Crystal, Space group, System, Functional, Remark, Result
CsVF6, #216, -, optPBE-vdW, -, average volume per atom 22 Å^3/atom
Si3As4, #215, -, GW (G₀W₀@PBE), -, theoretical direct band gap 0.891 eV
HfZrTi2O8, Cm, -1.6% biaxial strain in the (001) plane, r²SCAN, -, average volume per atom 13 Å^3/atom
Cs2Rb2TeSe, #74, -, r²SCAN, doubtful, mh* (harmonic average over directions) 2.375 m0
NiC2O4, #14, -, GGA-PBEsol, -, strong optical absorption onset E_onset at 10 μm⁻¹ 2.045 eV; reflectance R at λ = 589 nm 17.55 %; 589 nm refractive index 2.313; extinction coefficient k at 589 nm 0.495; 193 nm refractive index 1.418; extinction coefficient k at 193 nm 0.614
Sc4In3N7, #139, -, r²SCAN, -, unit cell dimension a 3.235 Å; cell parameter along the c axis 32.13 Å; ρ 6.146 g/cm3; mean NN distance 2.243 Å; shortest center-to-vertex distance in the Sc coordination polyhedron 2.209 Å; first-shell Sc bond distance (max.) 2.301 Å
SeBr3, #8, under an applied pressure of 1 GPa, HSE06+D3, -, theoretical energy gap 2.3 eV
ScPt5Sb, #123, -, LDA, -, electronic DOS in a window of about ±0.2 eV centered on the Fermi energy 0.175 states/eV per atom